First-principles data

Q: What does r2SCAN+U ΔSCF, scaled to measurement give for cubic perovskite RbMgF3 in Pm-3m?
A: The absorption energy E_abs of the lowest Eu²⁺ 4f→5d transition is 3.84 eV.

Q: What does r2SCAN+U ΔSCF, scaled to measurement give for KMgP in P4/nmm?
A: The absorption energy E_abs of the lowest Eu²⁺ 4f→5d transition is 2.58 eV and the 5d → 4f emission energy Eem of Eu²⁺ is 2.22 eV.

Task: estimate the r2SCAN+U ΔSCF, scaled to measurement result for Rb6Ba3P4S16 in P-42m (site: Ba1).
Answer: absorption energy E_abs of the lowest Eu²⁺ 4f→5d transition 2.66 eV and 5d → 4f emission energy Eem of Eu²⁺ 2.06 eV